Calculations on a T-phase (P4mm) PbTiO3 (001) layer between two grounded Pd (001) contacts (17 cation planes thick, ending in TiO2, fcc Pd strained to fit the film, abrupt single-domain model) with PBEsol with a finer k-mesh on r²SCAN+rVV10 geometries (remark: the same calculation in HSE06 missed its lab check; carriers spilled into the film in r2SCAN+rVV10, so barriers and fields reflect a pinned band edge, not the interface) yield an electron Schottky barrier height with polarization pointing away from the interface of 0.87 eV, a φBn at the interface where P points from the film into the electrode of -0.09 eV, a φBp at the interface where P points from the electrode into the film of 0.79 eV and a φBp at the interface where P points from the film into the electrode of 1.75 eV.

Calculations on a regular O atom near the interface of amorphous HfO2 on amorphous InGaZnO4 (1.4 Å into the amorphous InGaZnO4 from interface 1, total charge +1, reaction: O-H → H on another O, sought towards the channel's middle) with r²SCAN + harmonic transition-state theory (remark: one path at one site in one model; only H's modes are counted, with one too many at the saddle; no tunnelling; not checked against measurements) yield a kH/kD for the forward reaction at 125 °C of 2.2 and a kH/kD for the forward reaction at 400 °C of 1.5.

With ωB97X-D3(BJ), we obtain for the reactant complex of the gas-phase abstraction RhCl(PF3)2 + H → Rh(PF3)2 + HCl (doublet) a ΔS(298 K, 1 bar) relative to separated reactants of -92.4 J/(mol K), a d(Rh–H) of the additional bond between the reactants of 1.56 Å, a Rh-H Mayer bond order (extra bond between the reactants) of 0.80, a Hirshfeld fragment charge (first reactant) of 0.06 e and an α minus β electron population on the first reactant's atoms of 1.01.

Calculations on the gas-phase dissociative electron attachment e⁻ + Sn(OMe)3 → Sn(OMe)2⁻ + OCH3 with CCSD(T)//ωB97X-D3(BJ) (remark: not checked against measurements) yield a thermochemical onset at 0 K of 0.56 eV.

Calculations on the reaction N-H* + SiH2(NEt2)2 → N-SiH(NEt2)2* + H2 (SiH2(NEt2)2 = bis(diethylamino)silane) on amorphous Si3N4, surface groups: 4.3 NH2/nm² + 4.3 NH/nm² (2.33 nm² cell, gas at 10 Pa) with transition-state theory on rev-vdW-DF2//r²SCAN+rVV10 (remark: this method missed its lab check on sticking probabilities; its edge-sharing tetrahedra may be unusually reactive; one patch of a glass that a learned potential made; the slab has a lower form; with estimated vibrations) yield a log10 of the net rate per site in s⁻¹ at 150 °C, ignoring competing reactions of -10.3, a log10 of the net rate per site in s⁻¹ at 250 °C, ignoring competing reactions of -8.9, a log10 of the net rate per site in s⁻¹ at 350 °C, ignoring competing reactions of -7.9 and a log10 of the net rate per site in s⁻¹ at 450 °C, ignoring competing reactions of -7.1.

With ωB97M-V/SMD//B3LYP-D4, we obtain for Si-Si bond cleavage in SiH2(OH)-SiH(SiH3)2 (a cluster model of silicon) by F⁻ in aqueous solution (3 further explicit waters, etchant at 1 mol/L, associative path) (remark: this method missed its lab check) an in vacuo electronic energy contribution to the free energy of activation at 25 °C of -109.1 kJ mol⁻¹, a continuum solvation contribution to the Gibbs energy of activation at 25 °C of 72.0 kJ mol⁻¹, a zero-point energy contribution to the Gibbs free energy of activation at 25 °C of 13.5 kJ mol⁻¹, a thermal enthalpy term ΔH‡_therm of the Gibbs energy of activation at 25 °C of -3.5 kJ mol⁻¹ and an activation entropy term −TΔS‡ at 25 °C of 62.9 kJ mol⁻¹.

With r²SCAN on r²SCAN+rVV10 geometries, we obtain for a Zr atom (bonded to 4 N, and to O of the surface) of intact adsorbed Zr(NMe2)4 on HfO2 (amorphous, 6.7 surface OH per nm²) (coverage 0.84 per nm²) (remark: one small patch, and a learned potential made the glass; at best metastable, as a reacted form is lower; a bond of the surface opens) a ground-state q_Bader(Zr) of 2.42 e, a Bader atomic charge q(Zr) in the core-hole final state, hole charge counted of 2.34 e and a ΔN_Bader of the adsorbate (core-hole state minus ground state, overestimates charge transfer) of 0.19.

With r²SCAN+rVV10//rev-vdW-DF2, we obtain for gamma-copper monochloride (remark: not checked against measurements; has imaginary modes) an enthalpy of formation at 298 K from solid Cu and Cl2 gas at 1 bar (harmonic approximation) of -0.574 eV per atom.